Computed values

Compound; Symmetry; Theory; Shear modulus [GPa]; Young's modulus (Y) [GPa]; Poisson's ratio (μ); ρ [g/cc]; Bulk modulus of elasticity [GPa]; A^U; measured
CoFeP2O8; P1, no. 1; r2SCAN+U; 38.2; 105; 0.37; 3.59; 132; 1.5; -
V3SiS6; P63/mcm; r2SCAN meta-GGA; 59.4; 138; 0.16; 3.78; 68.7; 0.07; -
scandium niobate (ScNbO4); Cmmm, no. 65; r2SCAN meta-GGA; 97.9; 253; 0.29; 4.71; 196; 2.1; -
RhCo2Fe3; P4/mmm, no. 123; r2SCAN meta-GGA; 104; 266; 0.28; 8.87; 202; 0.59; -
BiAg3O3; I4_1, no. 80; r2SCAN meta-GGA; 18.4; 50.3; 0.37; 8.62; 63.2; 0.21; -
K2Ru(NO)(NO2)2Cl3; P21/m; r2SCAN meta-GGA; 6.6; 17.5; 0.32; 2.55; 14.5; 2.4; -
ZnPt2CoSc4; R-3m, no. 166; r2SCAN meta-GGA; 52.0; 137; 0.31; 8.29; 122; 0.18; -
Rh6ScSi4; P-6m2, no. 187; r2SCAN meta-GGA; 93.0; 245; 0.32; 8.31; 225; 0.21; -
InZn4Au3La2; P-4m2, no. 115; r2SCAN meta-GGA; 20.1; 56.2; 0.39; 9.80; 88.8; 0.96; -
Y6P3SeS2; C2/m, no. 12; r2SCAN meta-GGA; 60.3; 148; 0.23; 4.72; 90.0; 0.64; -
Sc4Co2In5; P2/m; r2SCAN meta-GGA; 45.8; 114; 0.25; 6.45; 76.0; 0.32; -
CdTbCsTe3; Cmcm, no. 63; r2SCAN+rVV10; 14.5; 35.7; 0.23; 5.89; 20.7; 0.97; density = 5.883 g/cm³ (orthorhombic, calculated from X-ray cell)
MoCaSiO5; C2/c, no. 15; r2SCAN+U; 54.6; 143; 0.31; 4.17; 122; 2.2; -
SrCu4P3; P4/mmm; r2SCAN meta-GGA; 55.4; 141; 0.27; 5.88; 105; 0.20; -
Ag4AuTe5; I4/m; r2SCAN+rVV10; 21.4; 57.9; 0.35; 8.67; 64.2; 3.0; -
Al7Mn5Hf; Imm2, no. 44; r2SCAN meta-GGA; 81.8; 194; 0.18; 5.59; 102; 0.28; -
Pd2AgGa2; P4/mbm; r2SCAN meta-GGA; 44.0; 120; 0.36; 9.93; 141; 0.21; -
C16H18Cu3N2O18P4; P-1, no. 2; r2SCAN+rVV10; 14.7; 37.8; 0.28; 2.36; 22.0; 7.2; -
Cu3La2Si3; Amm2, no. 38; r2SCAN meta-GGA; 61.0; 152; 0.25; 6.14; 100; 0.12; -
AgMg11Ba; C2/m, no. 12; r2SCAN meta-GGA; 20.3; 51.5; 0.27; 2.67; 36.7; 0.83; -
C5H5N2NaO4; P-1, no. 2; r2SCAN+rVV10; 8.4; 22.4; 0.33; 1.72; 19.9; 8.6; -
Pt2NiAl; I4/mmm; r2SCAN meta-GGA; 87.6; 232; 0.32; 14.5; 221; 0.49; -
GaFeLa2O6; P2_1/c, no. 14; r2SCAN+U; 86.3; 223; 0.29; 6.88; 176; 0.10; -
Pt3Ge4; C2/m, no. 12; r2SCAN meta-GGA; 40.8; 111; 0.36; 11.8; 128; 1.8; -